Computed values

[r2SCAN ΔSCF on r2SCAN+rVV10 geometries] surface-hydroxylated m-ZrO2(-111) (4.5 OH_br/nm²), I atom (bonded to Si, and to Zr of the surface; accepting 2 H bonds from O) of intact adsorbed SiH2I2, coverage 0.75 × 10¹⁴ cm⁻² (remark: its lab check passed, but had no case like this; at best metastable, as a reacted form is lower; a bond of the surface opens): I 3d5/2 binding energy (referenced to the vacuum level of the adsorbate-free surface, calibrated to one measured line) = 623.59 eV
[HSE06 hybrid DFT] zinc-blende GaP, Mg_Ga-H_i complex, charge -1, spin 1/2, about Cs symmetry, nucleus: P with 1 H at 1.55 Å, 3 Ga at 2.34 to 2.49 Å and 1 Mg at 2.49 Å, 2.49 Å from the atom with the most spin (remark: this charge is never the stable one; the isotropic part lacks core polarization): ³¹P Fermi contact hyperfine constant = 506 MHz, dipolar ³¹P hyperfine coupling T (A∥ = A_iso + 2T) = -28.5 MHz
[r2SCAN+rVV10] hydroxylated bixbyite In2O3(111) substrate with 3.4 × 10¹⁴ bridging OH groups/cm², surface In atom (bonded to 5 O, and to O of the adsorbate; 1.4 Å below the adsorbate-free surface's top heavy atom; one of 2 alike) beside reacted hexafluoroacetylacetone (enol) (split into C5HF6O2 (on In) and H (on O)), coverage 0.56 × 10¹⁴ cm⁻² (remark: other products may be lower): smallest bonded In–O distance = 2.12 Å, largest bonded In–O distance = 2.30 Å, surface–adsorbate In–O bond length = 2.32 Å
[PBEsol on HSE06 geometries] baddeleyite-type HfO2, Sr_Hf-Ta_Hf complex, charge -2, spin 1/2, about C1 symmetry, nucleus: O with 3 Hf at 2.06 to 2.33 Å and 1 Ta at 2.29 Å, 2.29 Å from the atom with the most spin (remark: the sign means little, as η is near 1): CQ(¹⁷O) = 1.15 MHz